Simulation summary

Task: estimate the DFT-PBEsol result for Ag₈Ni (No. 139) (remark: doubtful: the k-mesh, or the interpolation on it, may be too coarse).
Answer: electronic density of states near the Fermi level (within about 0.2 eV) 0.333 states/eV per atom

Q: What does PET-OMat-S (machine-learned potential) give for Pt₃CoCa₂ (No. 12)?
A: The volume per atom is 18.0 A^3/atom.

Task: estimate the DFT-r2SCAN result for Zr₃HfSe₁₂ (No. 8) (-1.5% [010] uniaxial strain).
Answer: directionally averaged hole effective mass (harmonic mean) 0.504 m_e

Task: estimate the PBEsol+DMFT result for Cu3Co4Si (I4/mmm).
Answer: largest paramagnetic-state d-shell local moment at long times 0.536 μB, largest instantaneous d-shell moment m_inst 1.466 μB and quasiparticle mass renormalization 1.864

Q: What does rev-vdW-DF2 give for MoNbTa₂Se₈ (No. 25)?
A: The electronic density of states near the Fermi level (within about 0.4 eV) is 0.628 states/eV per atom.

Q: What does PBEsol+DMFT give for CoIrHfSc (No. 216) ((110) plane strained biaxially by -1%)?
A: The calculated Eg is 0.00 eV.

Q: What does DFT-PBEsol give for Co3NiCu2 (Amm2)?
A: The magnetic moment per atom is 0.93 Bohr magnetons per atom.

Q: What does DFT-PBEsol give for LaInH6 (R-3m)?
A: The volume per atom is 10.3 A^3/atom.

Task: estimate the DFT-r2SCAN result for Sn₂In₃Au₂ (No. 107).
Answer: electronic density of states near the Fermi level (within about 0.2 eV) 0.413 states/eV per atom

As measured, MnTiO3 (pyrophanite, R-3) has a density of 4.58 g/cm³ (calculated from lattice constants, X-ray cell).
Task: estimate the DFT-r2SCAN result for MnTiO3 (Pnma) (remark: not the ground state).
Answer: a 5.338 Å, unit-cell parameter b 7.490 Å, lattice parameter c 5.148 Å, theoretical density 4.866 g/cm3 and mean nearest-neighbour (NN) spacing 1.993 Å

Q: What does PBE0 give for SnCa₆Sr₆Si₅ (No. 174) ((0001) plane strained biaxially by -1.5%)?
A: The calculated Eg is 1.07 eV.

Q: What does DFT-r2SCAN give for PtCoSi (No. 194)?
A: The formation energy is -0.32 eV per atom.